When Kr [Fm-3m, cubic] is calculated with rev-vdW-DF2, the mean atomic volume is 45.6 A^3/atom.
When the niobium telluride Nb2Te9 [C2/c, monoclinic] is calculated with r²SCAN+D3(BJ), the formation energy from the elements is -0.32 eV/atom.
We ran PET-OMat-S (machine-learned potential) on CrIrPd6 [P4/mmm] and found that its formation energy from the elements is 0.05 eV/atom.
When TiRuNi3Al3 [Amm2] (+1.6% uniaxial strain along [100], other dimensions held) is calculated with SevenNet-l3i5 (machine-learned potential), the strain energy is 2.248 meV per atom and the uniaxial stress (tension positive) is 3.448 GPa.
We ran PBEsol on the cobalt palladium selenide Co2PdSe4 [P-1, triclinic] (P-1 atomic arrangement) and found that its formation energy from the elements is -0.32 eV/atom.
We ran r²SCAN+SOC on TaNb2Mo8 [C2/m] and found that its computed E_g is 0.00 eV.
We ran MGGAC on Al2TeSe2 [P1, triclinic] and found that its computed E_g is 3.00 eV.
We ran SevenNet-l3i5 (machine-learned potential) on Re3Si [Fm-3m] (remark: without LO-TO splitting) and found that its top zone-centre optical mode is 266 1/cm.
When Pd2PtNi9 [P4/mmm] is calculated with r²SCAN+rVV10, the average DOS within approximately ±0.4 eV of the Fermi level is 1.173 states/eV per atom, the spin polarisation near the Fermi level is -73.17 % and the maximum site-projected spin moment is 0.841 Bohr magnetons.
When Sr2Zn4Ga3Sn intermetallic [P-4m2, tetragonal] (under biaxial strain of +1.2% in the (110) plane) is calculated with PBEsol, the computed E_g is 0.00 eV.
When Sn3GeO4 [P2/c, monoclinic] is calculated with PBEsol, the formation energy from the elements is -1.13 eV/atom.
We ran RPA@r²SCAN on the zinc manganese tin oxide ZnMn2SnO6 [R3, rhombohedral] (spin-restricted) and found that its E − E_FM (FM-initialized reference) is 1372 meV per Mn atom.